First-principles data

Formula  Space group  Theory  Elastic constant C$_{46}$ [GPa]
BaAl$_{4}$Te$_{7}$  Pc, monoclinic  r²SCAN+rVV10  -0.1